Calculated properties

single As-for-Ni substitution 2.1 Å under the mixed Al–Ni termination of NiAl(110) | RPBE on rescaled rev-vdW-DF2 geometries (remark: the same calculation in rev-vdW-DF2 missed its lab check on pure metals; metastable, as a structure with a displaced host atom lies lower) | E_f(As_Ni) vs. AsH3(g) − 3/2 H2(g) and FM solid Ni 1.67 eV | solute segregation energy (zero at the corresponding site 4.2 Å deep, negative where this site is more stable) -0.58 eV
non-crystalline InGaZnO4, O atom (bonded to 2 In, 1 Ga and 1 Zn; 2.72 Å from the defect) at an O vacancy holding one H (charge -1; as H on metal; the missing O was bonded to 3 In and 1 Zn; nearest metals Zn at 1.6 Å, In at 2.0 Å, In at 2.3 Å, In at 2.5 Å and Ga at 3.6 Å) | DFT-r2SCAN (remark: such values missed their lab check; a learned potential made the glass; metals trap two of the electrons, and in HSE06 such forms are almost never as stable as charge +1) | ¹⁷O quadrupole coupling constant (C_Q) 2.48 MHz | electric-field-gradient (EFG) asymmetry η 0.82
abstraction saddle point of the gas-phase reaction TaF5 + SiH3 → TaF4 + SiH3F, doublet path | ωB97X-D3(BJ) | Ta···F separation in the bond undergoing cleavage 2.01 Å | Mayer bond order (MBO) of the Ta–F bond being broken 0.63 | length of the developing silicon–fluorine bond 2.15 Å | Si–F Mayer bond order (forming bond) 0.31
molybdenum silicide Mo5Si3 in I4/mcm, Si antisite on the Mo site, site of multiplicity 16 and symmetry m.. | DFT-r2SCAN | relaxation volume in a 128-site supercell 0.0 Å^3 | Q_Bader(Si), antisite -0.09 e
surface reaction CoH(PF3)2_ads → Co(PF3)2_ads + H_ads on single-crystal Co(0001) | harmonic transition-state theory on optB88-vdW//rev-vdW-DF2 (remark: the same calculation in rev-vdW-DF2 missed its lab check on barriers; a bond is so stretched that an adsorbate may be little more than its pieces; a ligand is bound by another atom than usual) | 300 °C reverse rate constant per site at unit coverages, log10(k/s⁻¹) 7.5
H-capped (001) face of silicon with 2×1 periodicity, band of the Ge-H stretch of GeH bonded to three Si (one mode per cell) at the reacting site after the step H* + H* → H2(g) (with one atom from each of two neighbouring top atoms that aren't dimerised (SiH-H and GeH-H); each site atom also has an outer H), 2.4 nm² cell | DFT-PBEsol (remark: not checked against measurements; the product may have lower forms) | out-of-plane IR intensity per cell 20 km/mol
amorphous multicomponent oxide with In, Ga and Zn cations in a mole ratio of 2:1:3, O atom (bonded to 1 In and 3 Zn; 2.84 Å from the defect) at an O vacancy (charge +2; the missing O was bonded to 1 In, 1 Ga and 2 Zn; nearest metals Zn at 1.8 Å, In at 2.1 Å, Zn at 2.5 Å, Ga at 2.7 Å and Zn at 3.1 Å) | LAK on r2SCAN geometries (remark: such values missed their lab check; a learned potential made the glass; includes a lasting rearrangement of the glass) | ¹⁷O quadrupole coupling constant (C_Q) -3.93 MHz
bond breaking in a free NbI molecule to give neutral Nb and I atoms | PBE0-D3(BJ)//ωB97X-D3(BJ) (remark: not checked against measurements; includes a large, rough spin-orbit shift) | ΔE_diss(0 K) 3.17 eV
monoclinic HfO2 in P21/c, N on O's site next to Sc on Hf's site, charge +1, at a 3-fold site of O, C1 symmetry | HSE06 at r2SCAN's lattice | N-O bond distance at the defect site 1.382 Å
N_O defect in a-Ga-Zn-O (Ga/Zn = 2/1), at an O site originally bonded to Ga at 1.84 Å, Ga at 1.86 Å, Ga at 1.87 Å | DFT-HSE06 (remark: a learned potential made the glass; not checked against measurements, and a related check on crystals missed; one site in one model) | energy of the oxygen vacancy filling reaction with half a molecule of N2 (defect charge 0 unfilled and -1 filled, Fermi level at the conduction band minimum, negative if favoured) -1.42 eV | energy of the oxygen vacancy filling reaction with half a molecule of N2 (defect charge +2 unfilled and -1 filled, Fermi level at the conduction band minimum, negative if favoured) -3.25 eV
TiSi2 in Fddd, randomly placed B atoms on Si sites, 2.9 per 100 lattice sites, or 4% of the Si sites | LDA on PBEsol geometries | electronic density of states at the Fermi energy, N(EF) 0.40 states/(eV atom)
SiC in P6_3mc, sulfur substituting for silicon at a (0001) quadruple Shockley-type stacking fault, (4,4) in Zhdanov notation,, 4H polytype, Zhdanov numbers counted towards the Si face, charge 0 | HSE06 on r2SCAN geometries (VASP) (remark: not checked against measurements; a lower structure may be missing) | ΔE_seg = E(site nearest fault plane) − E(bulk cubic site) 0.017 eV | segregation energy at the most favorable site near the fault (relative to the bulk cubic site, negative if bound) -0.085 eV
N_O defect in a-Ga-Zn-O (Ga/Zn = 1/1), at an O site originally bonded to Ga at 1.84 Å, Ga at 1.89 Å, Zn at 1.91 Å | DFT-r2SCAN (remark: a learned potential made the glass; not checked against measurements, and a related check on crystals missed; one site in one model) | energy of the oxygen vacancy filling reaction with half a molecule of N2 (defect charge 0 unfilled and -1 filled, Fermi level at the conduction band minimum, negative if favoured) -0.40 eV | energy of the oxygen vacancy filling reaction with half a molecule of N2 (defect charge +2 unfilled and -1 filled, Fermi level at the conduction band minimum, negative if favoured) -1.26 eV
gaseous NbF5(PH3)⁺, doublet, in loosely held pieces, cation of: pentafluoro(phosphine)niobium | ωB97X-D3(BJ) (remark: DFT may falsely share the charge between the ion's pieces) | Hirshfeld charge of the niobium atom 1.22 e | least positive fluorine partial atomic charge (Hirshfeld) -0.23 e | most positive fluorine Hirshfeld atomic charge -0.18 e | Hirshfeld spin density on Nb 0.01 | lowest Hirshfeld spin population on a single F atom 0.00 | highest Hirshfeld-partitioned spin population at a single F center 0.10
Pca2₁ Hf0.5Zr0.5O2 with 3.12% La on cation sites and 1.56% F on anion sites, stress-free, one quasi-random Zr16Hf15LaO63F cell, single domain, axis 1 the long one and 3 along the polarization as counted from fluorite | r2SCAN+rVV10 (remark: not checked against measurements) | piezoelectric coefficient e33 -1.60 C/m2 | piezoelectric coefficient e31 -1.68 C/m2 | piezoelectric coefficient e32 -1.64 C/m2 | piezoelectric coefficient e15 -0.26 C/m2 | piezoelectric coefficient e24 0.70 C/m2
interstitial N at the coincidence interface of tetragonal MoSi2(110) with Ti(0001), one solute atom per 0.71 nm², matched at 4:9 surface cells, rotated by 0.1°, Ti strained by 2.8% and 2.5% | DFT-r2SCAN (remark: not checked against measurements; an idealized interface, with no sites tried inside the Ti) | lowest segregation energy relative to an interstitial site in bulk MoSi2 (negative = favored) -5.75 eV
gaseous ZrCl2Br2⁺, doublet, cation of: dibromodichlorozirconium | ωB97X-D3(BJ) | zero-point vibrational energy 0.116 eV | lowest harmonic frequency 54 cm-1 | maximum harmonic vibrational wavenumber 491 cm-1
amorphous SiO2 with 4.1×10¹⁴ OH/cm², reaction O-H* + RuO4 → O-RuO3(OH)* at a full inhibitor layer of 1,2,4-triazole (bound by triazole + OH* → C2H2N3* + H2O; 3.4 per nm²), 1.45 nm² cell | r2SCAN+rVV10 (remark: an unconfirmed saddle; one patch of a glass that a learned potential made; the slab has a lower form) | shorter of the two reacting H-O distances at the TS 0.98 Å | longer reacting H-O distance at the transition state 2.19 Å | r‡(Ru–O) for the reacting atoms 3.10 Å
normal Ga-O bond near the interface of a-HfO2 on a-InGaZn4O7, 2.1 Å into the amorphous InGaZn4O7 from interface 1, total charge 0, reaction: Ga-O + H2 → Ga-H + H-O | HSE06 + transition-state theory with a kT/h prefactor (remark: one path at one site in one model; the products have a lower arrangement; not checked against measurements) | log10 of the backward rate constant in s⁻¹, including ZPE correction, at 125 °C 8.8 | log10 of the backward rate constant in s⁻¹, including ZPE correction, at 400 °C 10.7
protolytic elimination of HN(CH3)2 from SiH3N(CH3)2 + N2H4 to form SiH3NHNH2 in the gas phase | transition-state theory with Eckart tunneling on r2SCAN-D4//ωB97X-D3(BJ) (remark: the same calculation in ωB97M-V missed its lab check on rates) | log₁₀ of the rate coefficient in cm³ molecule⁻¹ s⁻¹ at 100 °C in the high-pressure limit -25.9 | log₁₀ of the rate coefficient in cm³ molecule⁻¹ s⁻¹ at 200 °C in the high-pressure limit -23.7 | log₁₀ of the rate coefficient in cm³ molecule⁻¹ s⁻¹ at 300 °C in the high-pressure limit -22.2 | log₁₀ of the rate coefficient in cm³ molecule⁻¹ s⁻¹ at 400 °C in the high-pressure limit -21.0
gas-phase oxidative-addition pathway from IrCl(CO)3 + Si2H6 to Ir(SiH3)2Cl(CO)3 | transition-state theory with Eckart tunneling on PW6B95-D3(BJ)//ωB97X-D3(BJ) (remark: the same calculation in ωB97M-V missed its lab check on rates; may be far slower at low pressure) | log₁₀ of the rate coefficient in cm³ molecule⁻¹ s⁻¹ at 100 °C in the high-pressure limit -20.7 | log₁₀ of the rate coefficient in cm³ molecule⁻¹ s⁻¹ at 200 °C in the high-pressure limit -19.4 | log₁₀ of the rate coefficient in cm³ molecule⁻¹ s⁻¹ at 300 °C in the high-pressure limit -18.6 | log₁₀ of the rate coefficient in cm³ molecule⁻¹ s⁻¹ at 400 °C in the high-pressure limit -17.9
hydrogenated amorphous silicon, with 10% H (modelled as H12Si108), reaction Si-H + H2O → Si-OH + H2 of one molecule with one Si-H bond, at one 1.49 Å bond picked as typical, with the attacked Si bonded to H at 1.49, H at 1.49, Si at 2.30 and Si at 2.30 Å, and the leaving H to 1 Si | r2SCAN+rVV10 (remark: not checked against measurements; a learned potential made the glass; some cells of the glass have a lower form) | energy of the molecular precursor state relative to the gas-phase molecule plus the empty glass 0.43 eV
the reaction Al(CH3CH(CH3)O)(C2H5)* → Al(CH3CH(CH3)O)* + C2H5* on Al-terminated Al3Ti(110) | harmonic transition-state theory on optB88-vdW//rev-vdW-DF2 (remark: the same calculation in rev-vdW-DF2 missed its lab check on barriers) | 200 °C forward rate constant, log10(k/s⁻¹) 3.6 | 300 °C forward rate constant, log10(k/s⁻¹) 5.2 | 400 °C forward rate constant, log10(k/s⁻¹) 6.4 | 300 °C reverse rate constant per site at unit coverages, log10(k/s⁻¹) 12.4
amorphous In-Ga-O with In:Ga = 1:5, H atom (neighbours Ga at 1.96 Å (which has 4 O); nearest O at 2.62 and 2.63 Å; H at 0.884 Å) at an O vacancy holding two H (charge +1; as H2; the missing O was bonded to 3 Ga; nearest metals Ga at 2.2 Å, Ga at 2.2 Å, Ga at 2.5 Å, In at 3.5 Å and Ga at 3.7 Å) | DFT-r2SCAN (remark: a learned potential made the glass; it may ionize in a larger cell; this form is never the stable one in HSE06) | l = 0 component of the spin population in the atom's PAW augmentation sphere 0.040 electrons
rearranged configuration of F-bearing a-Al2O3 after HF adsorption at 7.2 molecules/nm², 1.11 nm² cell | r2SCAN+rVV10 (remark: a rebuilt layer, which a real surface needn't reach; one patch of a glass that a learned potential made) | mean Bader charge before the modification, lifted surface O bonded to 2 H of the added atoms -1.71 e | mean Bader charge on the modified surface, lifted O bonded to 2 added H -1.26 e | average length on the unmodified surface of the back bonds to Al that stay intact, for surface O later lifted and bonded to 2 added H 1.831 Å | average length of the intact O–Al back bonds after surface modification (lifted surface O bonded to 2 added H) 1.984 Å
vanadium–yttrium neutral-atom pair in isolation, lowest electronic state found, spin-unrestricted | scalar-relativistic PBE0 (remark: unlike r2SCAN's) | twice the total spin projection (2S_z) at 1.2 Å 2 | twice the total spin projection (2S_z) at 1.3 Å 2 | twice the total spin projection (2S_z) at 1.4 Å 2 | twice the total spin projection (2S_z) at 1.5 Å 2 | twice the total spin projection (2S_z) at 1.6 Å 2
wurtzite Zn0.67Mg0.33O with S on 2.08% of the anion sites, stress-free, one quasi-random Zn32Mg16O47S cell | DFT-PBEsol (remark: not checked against measurements) | kt2 (electromechanical coupling) 11.4 %
gaseous Mo(cod), name: (1,5-cyclooctadiene)molybdenum | ωB97M-V//ωB97X-D3(BJ) (remark: not checked against measurements; a ground state's spin is unsure; spin-contaminated) | adiabatic electron affinity Eea 0.50 eV | vertical detachment energy (VDE) of the anion 0.46 eV
Ru in P6_3/mmc, in tension along [0001], other stresses relaxed | DFT-r2SCAN (remark: not checked against measurements; in r2SCAN an instability sets in before the peak) | nominal tensile strain at the stress maximum 17.5 %
H adatom on a bare GaSb(110) slab, coverage 0.63 per nm² | RPBE-D3//r2SCAN+rVV10 (remark: the same calculation in r2SCAN+rVV10 missed its lab check; a self-trapped state could be lower; the gap nearly closes, so it's sensitive to the cell and method) | adsorption energy (negative if bound) -1.80 eV | adsorption energy relative to ½ H2 0.49 eV
H_S in free-standing monolayer 1T-HfS2 | rev-vdW-DF2 (remark: depends on the cell's size; a lower bound, as the guest's own compounds aren't counted; not checked against measurements) | formation energy in charge state 0, Hf-rich conditions, with H in equilibrium with H2 gas 0.06 eV | formation energy in charge state 0, S-rich conditions, with H in equilibrium with H2 gas 2.42 eV
gas-phase reaction HfH4 + NH3 → HfH3(NH2) + H2 | r2SCAN-D4//PBE0-D3(BJ) (remark: not checked against measurements) | 298 K reaction enthalpy -143.2 kJ/mol